First-principles data

Measurements on undoped AlSb (zincblende, F-43m) find a band gap of 1.6 eV (0 K). DD-r2SCANH gives Ge substituting for Al in AlSb in F-43m (1 in 27) (remark: doubtful: the k-mesh, or the interpolation on it, may be too coarse) a calculated widest gap near the Fermi level of 0.462 eV, a net spin moment of the cell of 1 μB and a largest spin moment on one atom of 0.128 μB.
PBEsol predicts that CaAgRhH6 in F-43m has a calculated widest gap near the Fermi level of 2.018 eV and a calculated gap between filled and empty levels of 2.018 eV.